formula; space group; system; theory; remark; highest zone-center phonon [cm-1]; measured
InNiF6; #148; -1.5% [0001] uniaxial strain; PET-OMat-S (machine-learned potential); without LO-TO splitting; 611; -
gallium(II) sulfide; #42; -; rVV10; without LO-TO splitting; 343; GaS (β, P63/mmc): highest zone-centre phonon 357.6 cm⁻¹ (298 K, A1g mode, Raman)
CsRbLi4Br6; #12; at the lattice parameters of CsRbLi4Cl6; r²SCAN; without LO-TO splitting; 415; -
calcium indate; #227; -1.2% (001) biaxial strain; r²SCAN; without LO-TO splitting; 603; -